Calculated properties

Compound, Symmetry, System, Theory, Remark, Result
cubic Cs4SrHg3F12, No. 229, -, r²SCAN, -, electric field gradient Vzz at Hg -5.59 ×10²¹ V/m²
ZrSiS(001) (P4/nmm)/SiO2(01-11) (P3221) interface, -, -, r2SCAN+rVV10, this method failed a lab check: work of separation, ideal work of separation (W_sep) 0.37 J/m2
Pb2ZrTiO6, R3m, "Fe on Ti's site, in the growth that favours it most", r2SCAN with HSE06 band edges, further charges may be stable, formation energy at the VBM for charge state +1 -0.07 eV
orthorhombic Ho3ReO7, No. 20, -, r²SCAN, -, mean-field ordering temperature excluding 4f moments 117 K; Weiss constant θ without 4f-electron moments -91 K; maximum magnon propagation speed 18 km s⁻¹
ZnTa2O6, Imm2, -, r²SCAN, -, effective mass of the hole polaron 5.4 m₀
tetragonal Mg2Ir2AgZn5, No. 127, 193Ir Mössbauer effect, r²SCAN, -, nuclear quadrupole splitting of Ir -1.68 mm/s; electric field gradient Vzz at Ir -10.7 ×10²¹ V/m²; EFG asymmetry (Ir) 0.37
monoclinic Rb6AuI2Cl3, No. 12, 197Au Mössbauer effect, r2SCAN+rVV10, -, nuclear quadrupole splitting of Au 0.34 mm/s; electric field gradient Vzz at Au 3.12 ×10²¹ V/m²; EFG asymmetry (Au) 0.42
amorphous Ba2Sc2O5 on GaN, -, -, r²SCAN, a learned potential made the glass, volumetric mass density of the gate dielectric 4.424 g/cm^3; high-frequency dielectric constant of the insulator 3.556
orthorhombic SrYAuSe2S, No. 63, 197Au Mössbauer effect, r²SCAN, -, nuclear quadrupole splitting of Au 0.74 mm/s; electric field gradient Vzz at Au 6.11 ×10²¹ V/m²; EFG asymmetry (Au) 0.93
tetragonal RbAuO, No. 139, 197Au Mössbauer effect, r²SCAN, -, nuclear quadrupole splitting of Au -4.64 mm/s; electric field gradient Vzz at Au -43.5 ×10²¹ V/m²; EFG asymmetry (Au) 0.15
monoclinic La2MnFeO6, No. 12, -, r2SCAN + spin-orbit coupling, -, MAE/V 0.54 MJ/m³
Zr2Ir2Ga, C2/c, 193Ir Mössbauer spectrum, r²SCAN, -, nuclear quadrupole splitting of Ir 5.65 mm/s; electric field gradient Vzz at Ir 32.7 ×10²¹ V/m²; EFG asymmetry (Ir) 0.88